According to DFT (r2SCAN), tetragonal BaZnAm₂S₅ (barium zinc americium sulfide) (I4/mcm, #140) has a net magnetic moment of 1.33 μB/atom. According to hybrid DFT (HSE06), monoclinic GeO₂N (P2/m, #10) has a computed band gap of 5.21 eV. At the r2SCAN + SOC level, triclinic C₂₆H₃₆N₂O₆P₂ (P-1, #2) shows a valence spin splitting of 0.00 meV, a valence spin splitting coefficient α of 0.00 eV Å, a conduction spin splitting of 0.00 meV and a conduction spin splitting coefficient α of 0.00 eV Å. At the DFT (r2SCAN) level, orthorhombic Y₂PdSi₃ (yttrium palladium silicide) (Imm2, #44) shows an interband ε2 (3 eV) of 13 and an interband ε2 (5 eV) of 9.0. According to r2SCAN+U+rVV10, monoclinic (NH₃OH)₂TiF₆·2H₂O (P2₁/c, #14) has a bulk modulus of 30 GPa. At the DFT (r2SCAN) level, Na2ZrF6 (P21/c) shows a nearest neighbours (Zr–F) of 2.01 Å and a nearest neighbours (Na–F) of 2.23 Å. At the r2SCAN shifted to the HSE06 gap level, orthorhombic MgB₄ (magnesium boride) (Pnma, #62) shows a computed onset above band gap of 0.44 eV, an onset of direct absorption at 10 per μm of 2.32 eV, a direct absorption at 589 nm of 8.3 per μm and an efficiency of an ideal solar cell 0.5 μm thick by direct absorption of 15.1 %. According to r2SCAN+U+rVV10, trigonal RbCaMn₂Br₈ (rubidium calcium manganese bromide) (P-3, #147) has a mean Bader charge (Rb) of 0.89 e, a mean Bader charge (Ca) of 1.56 e, a mean Bader charge (Mn) of 1.33 e and a mean Bader charge (Br) of -0.64 e. According to DFT (r2SCAN), orthorhombic Sc₄GaSnO (scandium gallium tin oxide) (Cmcm, #63) has an electrons per atom (filled shells, Sn 5s) of 1.4, a band centre from the Fermi level (filled shells, Sn 5s) of -7.89 eV, an electrons per atom (filled shells, Sn 5p) of 3.4, a band centre from the Fermi level (filled shells, Sn 5p) of -2.44 eV, an electrons per atom (filled shells, O 2p) of 4.9 and a band centre from the Fermi level (filled shells, O 2p) of -6.72 eV. According to DFT (r2SCAN), rhombohedral Y-Pd-Au compound Y₃Pd₇Au₂ (R-3m, #166) has a resistivity times mean free path along worst axis of 27.0 ×10⁻¹⁶ Ω m². According to DFT (r2SCAN), trigonal SrB₁₂H₁₂ (P31c, #159) has a hole mass (in the ab plane) of 6.7 m_e and a hole mass (along c) of 6.1 m_e. At the r2SCAN+rVV10 level, monoclinic Rb₂U₂HfTe₆ (rubidium uranium hafnium telluride) (C2/m, #12) shows a states at the Fermi level of 0.048 per eV per atom. At the DFT (r2SCAN) level, rhombohedral MgNiAs (magnesium nickel arsenide) (R-3m, #166) shows a mean interband ε2 from 800 to 2500 nm of 12. At the DFT (r2SCAN) level, SrLaAg2 (Fm-3m) shows an interband ε2 (3 eV) of 6.0 and an interband ε2 (5 eV) of 6.4. According to hybrid DFT (HSE06), trigonal Sr₂CaTe₃ (strontium calcium telluride) (P-3m1, #164) has a computed least direct gap of 3.31 eV, a computed band gap with spin-orbit coupling of 2.07 eV and a computed least direct gap with spin-orbit coupling of 3.06 eV. According to DFT (r2SCAN), orthorhombic Yb-Rh-Cu compound YbRhCu (Imma, #74) has an electrons per atom (filled shells, Cu 3d) of 9.7 and a band centre from the Fermi level (filled shells, Cu 3d) of -3.02 eV.